Computed values

crystal & space group & case & functional & computed band gap [eV] \\
\hline
Sc2ZrIn & P4/mmm & - & AM05 & 0.00 \\
V-Mo compound V₃Mo₅ & P4/mmm, No. 123 & (001) in-plane biaxial strain of -1% & hybrid DFT (HSE06) & 0.00 \\